Relaxed structures from a DFT study of N on C's site next to interstitial H in C (Fd-3m)

They can include metastable forms and reference structures, such as a clean host or a free molecule. Learned potentials proposed many of the starting structures, and made any amorphous part.

A periodic cell (C215HN), relaxed in HSE06:
217
Lattice="0 0 10.6793 0 -10.6793 0 10.6793 0 0" pbc="T T T"
C 7.594 -10.25 0.442
C 4.012 -10.234 0.446
C 5.793 -8.462 0.444
C 2.241 -8.439 0.449
C 0.445 -6.668 0.446
C 4.002 -6.678 0.443
C 7.563 -6.678 0.443
C 2.218 -4.887 0.444
C 5.76 -4.92 0.435
C 9.338 -4.892 0.438
C 7.505 -3.174 0.396
C 0.429 -3.085 0.442
C 4.002 -3.116 0.443
C 5.787 -1.342 0.438
C 0.498 -10.181 0.458
C 9.351 -8.447 0.451
C 2.233 -1.328 0.451
N 9.614 -1.066 0.714
C 6.689 -9.354 1.335
C 3.127 -9.337 1.339
C 1.342 -7.552 1.339
C 4.9 -7.567 1.334
C 8.457 -7.56 1.336
C 3.113 -5.78 1.334
C 6.67 -5.788 1.329
C 10.232 -5.778 1.332
C 1.325 -3.99 1.335
C 4.891 -4.009 1.329
C 8.446 -3.997 1.31
C 3.119 -2.223 1.336
C 6.682 -2.233 1.31
C 4.902 -0.447 1.332
C 10.252 -9.315 1.352
C 10.288 -2.157 1.388
C 1.365 -0.427 1.352
C 8.523 -0.391 1.388
C 2.243 -10.223 2.235
C 5.795 -10.237 2.222
C 4.013 -8.452 2.227
C 7.571 -8.451 2.229
C 0.456 -8.436 2.235
C 2.228 -6.666 2.227
C 5.786 -6.676 2.223
C 9.346 -6.668 2.225
C 0.442 -4.885 2.222
C 4.004 -4.893 2.223
C 7.565 -4.89 2.216
C 2.229 -3.108 2.229
C 5.789 -3.115 2.216
C 9.341 -3.085 2.208
C 4.012 -1.333 2.225
C 7.594 -1.338 2.208
C 9.358 -10.181 2.278
C 0.498 -1.322 2.278
C 1.344 -9.335 3.124
C 4.903 -9.344 3.115
C 8.463 -9.317 3.142
C 3.119 -7.56 3.116
C 6.676 -7.564 3.113
C 10.239 -7.552 3.122
C 1.335 -5.776 3.115
C 4.895 -5.784 3.111
C 8.454 -5.779 3.109
C 3.116 -4.003 3.113
C 6.676 -4.003 3.107
C 10.235 -3.99 3.105
C 1.362 -2.216 3.142
C 4.9 -2.225 3.109
C 8.46 -2.219 3.113
C 3.127 -0.441 3.122
C 6.689 -0.444 3.105
C 10.252 -0.427 3.144
C 0.456 -10.223 4.023
C 4.013 -10.232 4.007
C 7.571 -10.23 4.008
C 5.789 -8.455 4.004
C 2.23 -8.449 4.01
C 9.349 -8.439 4.02
C 0.447 -6.666 4.007
C 4.006 -6.673 4.004
C 7.566 -6.673 4.001
C 2.225 -4.891 4.004
C 5.784 -4.895 3.998
C 9.344 -4.887 3.997
C 0.45 -3.108 4.008
C 4.006 -3.114 4.001
C 7.566 -3.113 3.998
C 2.241 -1.331 4.02
C 5.793 -1.336 3.997
C 9.351 -1.328 4.012
C 3.119 -9.343 4.898
C 6.676 -9.346 4.895
C 10.239 -9.337 4.907
C 1.337 -7.56 4.898
C 4.896 -7.566 4.893
C 8.457 -7.561 4.898
C 3.114 -5.784 4.893
C 6.673 -5.787 4.887
C 10.234 -5.78 4.892
C 1.334 -4.003 4.895
C 4.892 -4.007 4.887
C 8.453 -4.004 4.888
C 3.119 -2.223 4.898
C 6.675 -2.226 4.888
C 10.236 -2.223 4.898
C 1.342 -0.441 4.907
C 4.9 -0.445 4.892
C 8.457 -0.443 4.898
C 2.228 -10.232 5.793
C 5.786 -10.236 5.783
C 9.346 -10.234 5.791
C 0.447 -8.452 5.793
C 4.006 -8.455 5.786
C 7.566 -8.457 5.786
C 2.225 -6.673 5.786
C 5.783 -6.678 5.781
C 9.343 -6.678 5.781
C 0.444 -4.893 5.783
C 4.001 -4.896 5.781
C 7.561 -4.901 5.773
C 2.222 -3.114 5.786
C 5.778 -3.119 5.773
C 9.342 -3.116 5.781
C 0.445 -1.333 5.791
C 4.002 -1.337 5.781
C 7.563 -1.337 5.781
C 1.335 -9.344 6.682
C 4.895 -9.348 6.674
C 8.454 -9.35 6.68
C 3.114 -7.566 6.675
C 6.673 -7.572 6.672
C 10.234 -7.567 6.679
C 1.332 -5.784 6.674
C 4.89 -5.789 6.669
C 8.451 -5.799 6.66
C 3.108 -4.007 6.672
C 6.665 -4.014 6.658
C 10.229 -4.009 6.671
C 1.33 -2.225 6.68
C 4.88 -2.228 6.66
C 8.448 -2.231 6.668
C 6.67 -0.45 6.671
C 3.113 -0.445 6.679
C 10.232 -0.447 6.681
C 9.335 -4.919 7.539
C 7.548 -3.132 7.539
C 5.76 -1.344 7.539
C 0.442 -10.237 7.574
C 4.004 -10.236 7.566
C 7.565 -10.243 7.569
C 2.225 -8.455 7.568
C 5.784 -8.461 7.564
C 9.344 -8.462 7.572
C 0.444 -6.676 7.566
C 4.001 -6.678 7.563
C 7.561 -6.686 7.558
C 2.218 -4.895 7.564
C 5.776 -4.903 7.556
C 0.436 -3.115 7.569
C 3.994 -3.119 7.558
C 2.218 -1.336 7.572
C 9.338 -1.342 7.566
C 6.665 -5.801 8.444
C 10.229 -5.788 8.45
C 8.442 -4.053 8.406
C 4.878 -4.014 8.444
C 6.627 -2.237 8.406
C 4.891 -0.45 8.45
C 6.676 -9.352 8.456
C 10.235 -9.354 8.469
C 3.116 -9.346 8.456
C 1.334 -7.564 8.456
C 4.892 -7.572 8.452
C 8.453 -7.571 8.455
C 3.108 -5.787 8.452
C 1.327 -4.003 8.456
C 3.109 -2.226 8.455
C 10.21 -2.233 8.462
C 8.446 -0.47 8.462
C 1.325 -0.444 8.469
C 5.789 -10.243 9.344
C 4.006 -8.457 9.345
C 7.566 -8.461 9.346
C 2.222 -6.673 9.345
C 5.778 -6.686 9.34
C 9.342 -6.678 9.343
C 0.436 -4.89 9.344
C 3.994 -4.901 9.34
C 7.548 -4.92 9.327
C 9.296 -3.174 9.284
C 2.219 -3.113 9.345
C 5.759 -3.132 9.327
C 7.505 -1.383 9.284
C 4.002 -1.337 9.343
C 9.341 -10.25 9.374
C 2.229 -10.23 9.351
C 0.45 -8.451 9.351
C 0.429 -1.338 9.373
C 8.261 -2.418 10.041
C 1.362 -9.317 10.243
C 4.9 -9.35 10.234
C 8.46 -9.346 10.24
C 3.119 -7.561 10.236
C 6.675 -7.571 10.233
C 10.236 -7.561 10.236
C 1.33 -5.779 10.234
C 4.88 -5.799 10.231
C 8.448 -5.791 10.228
C 6.627 -4.053 10.222
C 3.109 -4.004 10.233
C 10.21 -3.997 10.225
C 1.334 -2.219 10.24
C 4.889 -2.231 10.228
C 6.682 -0.47 10.225
C 3.119 -0.443 10.236
C 10.288 -0.391 10.302
H 8.857 -1.821 10.638

A periodic cell (C215HN), relaxed in HSE06:
217
Lattice="0 0 10.6793 0 -10.6793 0 10.6793 0 0" pbc="T T T"
C 7.594 -10.251 0.44
C 4.011 -10.234 0.445
C 5.792 -8.462 0.443
C 2.24 -8.439 0.448
C 0.445 -6.668 0.445
C 4.002 -6.678 0.442
C 7.563 -6.678 0.442
C 2.217 -4.887 0.443
C 5.76 -4.92 0.434
C 9.337 -4.893 0.437
C 7.505 -3.175 0.395
C 0.429 -3.086 0.44
C 4.002 -3.117 0.442
C 5.787 -1.342 0.437
C 0.498 -10.181 0.457
C 9.351 -8.447 0.45
C 2.233 -1.329 0.45
N 9.614 -1.066 0.713
C 6.689 -9.354 1.334
C 3.127 -9.337 1.338
C 1.342 -7.552 1.338
C 4.899 -7.567 1.333
C 8.456 -7.561 1.335
C 3.112 -5.78 1.333
C 6.67 -5.788 1.328
C 10.232 -5.778 1.331
C 1.325 -3.99 1.334
C 4.891 -4.009 1.328
C 8.446 -3.998 1.309
C 3.119 -2.223 1.335
C 6.682 -2.234 1.309
C 4.902 -0.448 1.331
C 10.252 -9.315 1.351
C 10.288 -2.157 1.387
C 1.365 -0.427 1.351
C 8.522 -0.391 1.387
C 2.243 -10.224 2.234
C 5.794 -10.237 2.221
C 4.013 -8.452 2.226
C 7.571 -8.451 2.228
C 0.456 -8.436 2.234
C 2.227 -6.666 2.226
C 5.786 -6.676 2.222
C 9.346 -6.668 2.224
C 0.442 -4.885 2.221
C 4.004 -4.893 2.222
C 7.564 -4.89 2.215
C 2.228 -3.108 2.228
C 5.789 -3.115 2.215
C 9.341 -3.086 2.207
C 4.011 -1.334 2.224
C 7.594 -1.338 2.207
C 9.358 -10.181 2.277
C 0.498 -1.322 2.277
C 1.344 -9.335 3.123
C 4.903 -9.344 3.114
C 8.463 -9.317 3.141
C 3.119 -7.561 3.115
C 6.676 -7.564 3.112
C 10.239 -7.552 3.121
C 1.335 -5.777 3.114
C 4.895 -5.785 3.11
C 8.454 -5.779 3.108
C 3.116 -4.003 3.112
C 6.676 -4.004 3.106
C 10.235 -3.99 3.104
C 1.362 -2.216 3.141
C 4.9 -2.225 3.108
C 8.46 -2.219 3.112
C 3.127 -0.441 3.121
C 6.689 -0.444 3.104
C 10.252 -0.427 3.143
C 0.456 -10.224 4.022
C 4.013 -10.232 4.006
C 7.571 -10.23 4.007
C 5.788 -8.455 4.003
C 2.23 -8.449 4.009
C 9.349 -8.439 4.019
C 0.447 -6.666 4.006
C 4.006 -6.673 4.003
C 7.565 -6.673 4
C 2.225 -4.891 4.003
C 5.784 -4.895 3.997
C 9.344 -4.887 3.996
C 0.449 -3.108 4.007
C 4.006 -3.114 4
C 7.566 -3.114 3.997
C 2.24 -1.331 4.019
C 5.792 -1.336 3.996
C 9.351 -1.329 4.011
C 3.119 -9.343 4.897
C 6.676 -9.346 4.894
C 10.239 -9.337 4.906
C 1.336 -7.561 4.897
C 4.895 -7.566 4.892
C 8.456 -7.561 4.897
C 3.113 -5.784 4.892
C 6.673 -5.787 4.886
C 10.234 -5.78 4.891
C 1.333 -4.003 4.894
C 4.892 -4.007 4.886
C 8.453 -4.004 4.887
C 3.119 -2.223 4.897
C 6.675 -2.226 4.887
C 10.236 -2.223 4.897
C 1.342 -0.441 4.906
C 4.899 -0.445 4.891
C 8.456 -0.443 4.897
C 2.227 -10.232 5.792
C 5.786 -10.236 5.782
C 9.346 -10.234 5.79
C 0.447 -8.452 5.792
C 4.006 -8.455 5.785
C 7.565 -8.458 5.785
C 2.224 -6.673 5.785
C 5.783 -6.678 5.78
C 9.342 -6.678 5.78
C 0.443 -4.893 5.782
C 4.001 -4.896 5.78
C 7.56 -4.902 5.772
C 2.222 -3.114 5.785
C 5.778 -3.119 5.772
C 9.342 -3.117 5.78
C 0.445 -1.334 5.79
C 4.002 -1.337 5.78
C 7.563 -1.337 5.78
C 1.335 -9.344 6.681
C 4.895 -9.348 6.673
C 8.454 -9.35 6.679
C 3.113 -7.566 6.674
C 6.673 -7.572 6.671
C 10.234 -7.567 6.678
C 1.331 -5.785 6.673
C 4.89 -5.79 6.668
C 8.451 -5.799 6.659
C 3.108 -4.007 6.671
C 6.665 -4.015 6.657
C 10.229 -4.009 6.67
C 1.33 -2.225 6.679
C 4.88 -2.228 6.659
C 8.448 -2.231 6.667
C 6.67 -0.451 6.67
C 3.112 -0.445 6.678
C 10.232 -0.448 6.68
C 9.335 -4.92 7.538
C 7.547 -3.132 7.538
C 5.76 -1.344 7.538
C 0.442 -10.237 7.573
C 4.004 -10.236 7.565
C 7.564 -10.243 7.568
C 2.225 -8.455 7.567
C 5.784 -8.461 7.563
C 9.344 -8.462 7.571
C 0.443 -6.676 7.565
C 4.001 -6.678 7.562
C 7.56 -6.686 7.556
C 2.218 -4.895 7.563
C 5.776 -4.903 7.555
C 0.436 -3.115 7.568
C 3.993 -3.119 7.556
C 2.217 -1.336 7.571
C 9.337 -1.342 7.565
C 6.665 -5.801 8.443
C 10.229 -5.788 8.449
C 8.442 -4.053 8.405
C 4.878 -4.015 8.443
C 6.626 -2.237 8.405
C 4.891 -0.451 8.449
C 6.676 -9.352 8.454
C 10.235 -9.354 8.468
C 3.116 -9.346 8.455
C 1.333 -7.564 8.455
C 4.892 -7.572 8.451
C 8.453 -7.571 8.453
C 3.108 -5.787 8.451
C 1.327 -4.003 8.454
C 3.108 -2.226 8.453
C 10.209 -2.234 8.46
C 8.446 -0.47 8.46
C 1.325 -0.444 8.468
C 2.228 -10.23 9.35
C 5.789 -10.243 9.343
C 0.449 -8.451 9.35
C 4.006 -8.458 9.344
C 7.566 -8.461 9.344
C 2.222 -6.673 9.344
C 5.778 -6.686 9.339
C 9.342 -6.678 9.341
C 0.436 -4.89 9.343
C 3.993 -4.902 9.339
C 7.547 -4.92 9.326
C 9.296 -3.175 9.283
C 2.219 -3.114 9.344
C 5.759 -3.132 9.326
C 7.505 -1.384 9.283
C 4.002 -1.337 9.341
C 9.341 -10.251 9.372
C 0.429 -1.338 9.372
C 8.261 -2.418 10.04
C 1.362 -9.317 10.242
C 4.9 -9.35 10.233
C 8.46 -9.346 10.239
C 3.119 -7.561 10.235
C 6.675 -7.571 10.232
C 10.236 -7.561 10.235
C 1.33 -5.779 10.233
C 4.88 -5.799 10.23
C 8.448 -5.791 10.227
C 6.626 -4.053 10.221
C 3.108 -4.004 10.232
C 10.209 -3.998 10.224
C 1.333 -2.219 10.239
C 4.889 -2.231 10.227
C 6.682 -0.47 10.224
C 3.119 -0.443 10.235
C 10.288 -0.391 10.301
H 8.858 -1.822 10.636
